| Compound | Symmetry | System | Method | Remark | Result |
|---|---|---|---|---|---|
| o-HfO2 | Pca2_1, orthorhombic | Mg_Hf–Ti_Hf | HSE06 | the host may rearrange around Mg_Hf–Ti_Hf(+1); a lower state of Mg_Hf–Ti_Hf(+1) may be missing | net magnetic moment of the defect with charge +1 1 μB |
| schafarzikite-type MnSb2O4 | - | (100) facet, SbO2 termination above Sb, from the bulk band edges | HSE06 | - | electron affinity (EA) 3.73 eV |
| Al₂Si₂O₇ | C2/c, monoclinic | neodymium replacing aluminum | r²SCAN with HSE06 band edges | further charges may be stable | number of unpaired non-4f electrons (q = +1) 1; number of unpaired non-4f electrons (q = 0) 0.00; number of unpaired non-4f electrons (q = -2) 0.00 |
| Rh3LaB2 | P6/mmm, hexagonal | (10-11) facet, half a plane of Rh termination above B | r²SCAN | - | displacement of surface rhodium atoms away from the middle of the slab -0.41 Å |
| alpha-PbO2-type SnO2 | Pbcn, orthorhombic | Al_Sn center, at the chemical potential limit most favorable to the defect | r²SCAN with HSE06 band edges | further charges may be stable | energy of defect formation with the Fermi level at the gap centre 1.97 eV |
| Hf2Ta2C3 | C2/m | (20-1) surface, ending in Hf over C | r²SCAN | - | isotropic surface stress f (tensile positive) -1.2 N/m |
| ScCoSr2AsO3 | P4/nmm, tetragonal | dilute Si impurity | r²SCAN | it replaces Sc | heat of solution ΔH_sol at the solubility limit 1.53 eV; change in volume on solute incorporation -17.9 Å³ per solute atom |
| Co3B | Pnma | dilute Cu solute | r²SCAN | it replaces Co | heat of solution ΔH_sol at the solubility limit 0.41 eV; change in volume on solute incorporation 1.2 Å³ per solute atom |